Computed values

amorphous In-Ga-Zn-O (In:Ga:Zn = 1:3:6), H atom (neighbours Ga at 1.77 Å (which has 3 O), Zn at 1.86 Å (3 O), Zn at 2.02 Å (3 O); nearest O at 2.70 and 2.73 Å) at an O vacancy holding one H (charge 0; as H on metal; the missing O was bonded to 1 Ga and 3 Zn; nearest metals Ga at 1.8 Å, Zn at 1.9 Å, Zn at 2.2 Å, Zn at 2.7 Å and Zn at 3.3 Å) by HSE06 on r²SCAN geometries (remark: a learned potential made the glass; this form is never the stable one in HSE06) => s-projected atomic spin population (PAW sphere) 0.001 electrons
parallel-stacked bilayer H-MoTe2 sliding from AbA BcB to AbA CaC, under a vertical pressure of 1 GPa, sites lettered from the bottom, anions in capitals by rev-vdW-DF2 (remark: not checked against measurements) => in-plane lattice parameter a constrained to the monolayer value 3.523 Å, change in the electrostatic potential discontinuity, top-side minus bottom-side vacuum 145.5 mV, half the magnitude of the change in 2D out-of-plane polarization on switching 0.644 pC/m, 2D elastic coefficient C11 for an individual layer 88.5 N/m, 2D elastic coefficient C12 for an individual layer 19.6 N/m
Si2N2O (Cmc21), B on Si's site next to a vacancy of N, charge -1, spin 1/2, about C1 symmetry, nucleus: Si with 1 O at 1.64 Å and 3 N at 1.71 to 1.75 Å, 4.84 Å from the atom with the most spin by hybrid DFT (HSE06) (remark: this charge is never the stable one; the isotropic part lacks core polarization) => smallest-magnitude principal value of the ²⁹Si hyperfine tensor -23.6 MHz, median-magnitude eigenvalue of A(²⁹Si) -23.8 MHz, largest-magnitude principal value of the ²⁹Si hyperfine tensor -28.8 MHz
Mo (110), bare, tris(dimethylamino)(methyl)silane adsorbed, 1.12 nm² cell by optB88-vdW//r²SCAN+rVV10 (remark: not checked against measurements) => molecular adsorption energy (negative if bound) -1.46 eV
gaseous Ru(Me-amd)2(CO)2⁻, doublet, anion of: dicarbonylbis(N,N'-dimethylacetamidinato)ruthenium by ωB97X-D3(BJ) => Hirshfeld partial charge on ruthenium 0.37 e, Hirshfeld charge on each N,N'-dimethylacetamidinato ligand -0.47 e, Hirshfeld group charge per coordinated carbonyl -0.22 e, Hirshfeld spin on Ru 0.86, Hirshfeld spin population on each N,N'-dimethylacetamidinato ligand 0.08, spin population per CO ligand (Hirshfeld) -0.02
gas-phase reaction ZrCl3(OPh) → ZrCl3 + OPh by a collision-limit estimate on r²SCAN-D4//PBE0-D3(BJ) (remark: not checked against measurements) => log10 of the upper-bound first-order rate constant (s⁻¹) in the high-pressure limit at 200 °C -25.6, log10 of the upper-bound first-order rate constant (s⁻¹) in the high-pressure limit at 300 °C -17.9, log10 of the upper-bound first-order rate constant (s⁻¹) in the high-pressure limit at 400 °C -12.5
first transition state in the aqueous cleavage of the B-F bond of [B(OH)3-F]⁻ by water, 3 further explicit waters, in pure water, dissociative path; at this point: B-F breaks by ωB97M-V/SMD//B3LYP-D4 => B–F(leaving group) Wiberg bond index 0.27, net atomic charge of the boron centre from intrinsic atomic orbitals 0.93 e, net atomic charge of the leaving F from IAO population analysis -0.63 e
vacuum-separated Hf0.5Zr0.5O2 (001) slab containing 4 cation planes and constructed from the non-centrosymmetric orthorhombic structure (space group Pca2_1), polar axis c, Hf and Zr in alternate planes, with 2 × (O replaced by 2 F) on each face per 26 Å² cell, faces named by its polarization as cut by LDA on r²SCAN+rVV10 geometries (remark: not checked against measurements) => energy of the parent bulk crystal relative to the bulk monoclinic (P21/c) phase 43.9 meV per cation
rutile SnO2 (P42/mnm), Al on Sn's site next to a vacancy of O, charge +2, spin 1/2, about Cs symmetry, nucleus: Sn with 6 O at 2.02 to 2.26 Å, 2.26 Å from the atom with the most spin by r²SCAN on HSE06 geometries (remark: the isotropic part lacks core polarization) => isotropic component of the tin-119 hyperfine tensor 78.9 MHz, axial component b of the tin-119 hyperfine tensor (A∥ = A_iso + 2b) 4.37 MHz
InGaZnO4 (P2/m, No. 10), complex formed by substitutional Sn on the Ga site and a Zn vacancy, Ga and Zn ordered in rows, charge -1 by DFT (r2SCAN) => q_Bader(O) averaged over 2 atoms 2.9 Å from the defect center -1.29 e, O QTAIM charge (single atom, 3.4 Å from the defect centre, lower-valued of 2 site types there) -1.30 e, net Bader charge of one oxygen atom located 3.4 Å from the center of the defect, for the higher-valued of 2 kinds of site there -1.22 e, Q_Ga (Bader, single atom at r = 3.6 Å from the defect centre) 1.92 e, Q_O (Bader, single atom at r = 3.6 Å from the defect centre) -1.31 e, Q_Ga (Bader, single atom at r = 3.7 Å from the defect centre) 1.92 e
hydroxylated m-HfO2(-111) (2.3 terminal OH and 2.3 μ-OH per nm²), band of the O-H stretch of OH bonded to two Hf (one mode per cell) at the reacting site before the step O-H* + O-HfCl3* → (O)2HfCl2* + HCl (earlier: HfCl4 binds at O-H and loses Cl as HCl), 1.3 nm² cell by DFT (PBEsol) => mean bond distance of the stretching bonds 0.974 Å
gas-phase dissociative electron attachment e⁻ + WF5(OSiMe3) → WF5⁻ + OSiMe3 by PBE0-D3(BJ)//ωB97X-D3(BJ) (remark: not checked against measurements) => thermochemical onset at 0 K 2.39 eV
amorphous In-Ga-Zn-O (In:Ga:Zn = 4:1:1), In atom (bonded to 5 O; to 6 O without the defect; 3.97 Å from the defect) (the lower in coupling of 2 such) at an O vacancy (charge +2; the missing O was bonded to 2 In and 2 Ga; nearest metals Ga at 2.2 Å, In at 2.3 Å, In at 2.5 Å, Ga at 2.8 Å and Zn at 3.3 Å) by HSE06 on r²SCAN geometries (remark: such values missed their lab check, which had only other elements; a learned potential made the glass; includes a lasting rearrangement of the glass) => C_Q (e²qQ/h) of ¹¹⁵In -254 MHz
Ru (0001), bare, reaction RuO4 → RuO3* + O* at a full inhibitor layer of pyridine (bound by pyridine → pyridine*; 2.5 per nm²), 1.57 nm² cell by r²SCAN+rVV10 (remark: not checked against measurements; an unconfirmed saddle; other bonds change too) => transition-state energy relative to the separated reactants -3.39 eV, transition-state energy difference between the inhibited and uninhibited surfaces (inhibited − uninhibited, each at its best site) 1.87 eV
Ge-doped tetragonal Hf0.5Zr0.5O2 (P42/nmc) with 6.25% of the cation sites substituted, clamped to the polar phase's (111) plane at +2% biaxial strain, in its own lowest orientation, one quasi-random Hf15Zr15Ge2O64 cell by DFT (r2SCAN) (remark: not checked against measurements; the tetragonal cell is distorted, and is tetragonal only on average) => shortest pseudocubic lattice parameter 5.069 Å, median of the three pseudocubic lattice parameters 5.131 Å, long-axis lattice parameter of the pseudocubic cell 5.253 Å
SiO2 on 4H-SiC(11-20), C atom (bonded to 4 Si at 1.83 to 1.91 Å; 1.9 Å from the defect's centre; 2.3 Å into the 4H-SiC from the interface) at a Si dangling bond (backed by three C) (charge -1; 0.6 Å into the 4H-SiC from the interface) in a stack by hybrid DFT (HSE06) (remark: one small model of the interface) => C IAO charge (ground state) -1.09 e
diamond cubic Si, complex formed by an interstitial F atom and an interstitial O atom, charge +1, C1 but nearly Cs symmetry, local vibrational mode: the 3rd highest of 3, mainly a stretch of Si-F by DFT (r2SCAN) => kinetic energy distribution (KED) fraction for the F atom in the defect 0.68, kinetic energy distribution (KED) fraction for one silicon atom 1.61 Å from the defect's oxygen 0.25, displacement angle θ relative to ⟨111⟩ (defect F) 17 degrees
Pca2₁ Hf0.5Zr0.5O2 with 6.25% Sc on cation sites, compensated by vacancies on 1.56% of O sites, (001) film at 0% biaxial strain, one quasi-random Hf15Zr15Sc2O63 cell, uniform polarization reversal with the polar and spacer layers swapping roles by r²SCAN+rVV10 (remark: this method missed its lab check; real films switch at far lower fields) => Ec (intrinsic, max. path slope, forward) 11.7 MV/cm, homogeneous-switching coercive field from the path's steepest slope, backward 10.8 MV/cm
wurtzite AlN with C replacing N at the 180° domain wall on (10-10), the zigzag inversion boundary IDB*, at +2% biaxial strain across the polar axis, charge -1, one defect per 93 Å² of wall, wall moving held flat by LDA on r²SCAN+rVV10 geometries (remark: not checked against measurements) => domain-wall propagation barrier in the absence of the defect, at equal wall area 2.367 eV
InP (F-43m, No. 216), in shear on (001) along [110], other stresses relaxed by DFT (r2SCAN) => In-P bond length (most elongated bond of this type) under a shear strain of 17.5% 2.650 Å, In-P bond length (most elongated bond of this type) under a shear strain of 21% 2.676 Å, In-P bond length (most elongated bond of this type) under a shear strain of 24.5% 2.706 Å, In-P bond length (most elongated bond of this type) under a shear strain of 28% 2.740 Å, In-P bond length (most elongated bond of this type) under a shear strain of 31.5% 2.787 Å, In-P bond length (most elongated bond of this type) under a shear strain of 35% 2.833 Å
gaseous Ti(C5Me5)Et3 by PBE0-D3(BJ) => molecular dipole moment 1.97 D, HOMO energy, E_HOMO -6.31 eV, calculated ε_LUMO − ε_HOMO 5.35 eV, ZPE correction to the electronic energy 1088.2 kJ/mol, S°(298 K) 678 J/(mol K), strongest IR band position (harmonic) 3042 cm^-1
MoSi2, step along [1-11] on the (110) surface, C11b structure, unreconstructed, one layer high, from the vicinal (3 2 -1) surface with terraces 9.8 Å wide, second lowest-energy edge termination in PBEsol at midway chemical potentials, whose least coordinated atom is Si with 5 neighbours, with 1 more Si atom per period than the crystal and its terraces would have by RPBE on rescaled PBEsol geometries (remark: such dipoles came out smaller than the few measured ones) => dipole moment per step-edge period μ_step (positive for a work function decrease) -0.658 D
3C-SiC (F-43m, No. 216), substitutional Ru on the Si site, in its lowest form at each charge by hybrid DFT (HSE06) (remark: not checked against measurements) => isotropic elastic dipole in charge state 0 (positive for lattice expansion) 7.5 eV
cubic Y2O3 (Ia-3), F on O's site next to interstitial H, in its lowest form at each charge by DD-r²SCAN (remark: not checked against measurements) => relaxation volume in charge state 0 3.8 Å^3, lower bound over defect orientations of the formation energy change per unit tensile biaxial strain in the (001) plane, defect charge 0 -42 meV/%, maximum dE_f/dε over defect orientations for biaxial tensile strain in the (001) plane, charge state 0 -29 meV/%, strain derivative of the defect formation energy for uniaxial stress along [110] (tensile strain positive), charge state 0, minimum over defect orientations -26 meV/%, maximum ∂E_form/∂ε over orientations, uniaxial tension along [110] with lateral relaxation, charge state 0 -6 meV/%